Computed values

## ordered Sn₀.₇₅Ge₀.₂₅Se, nanosheet
PBEsol results
remark: doubtful
ionization potential (IP): 4.40 eV

## YZnAsO(100) in P4/nmm, film thickness 7.9 Å
LDA results
ionization potential (IP): 3.84 eV

## wurtzite aluminum antimonide(112̄0), film thickness 8.8 Å
PBE results
ionization potential (IP): 5.05 eV
expt.: AlSb (F-43m): ionisation energy = 5.2 eV

## ordered Ga₀.₅Al₀.₅P₀.₅Sb₀.₅(112̄0) in P3m1, film thickness 12.3 Å
PBEsol results
ionization potential (IP): 4.74 eV